First-principles data

* Lu7Pd2Te2 (Imm2), at the r2SCAN equilibrium geometry, lattice constants ordered a < c < b: r2SCAN with spin–orbit coupling mean Fermi velocity 2.69 ×10⁵ m/s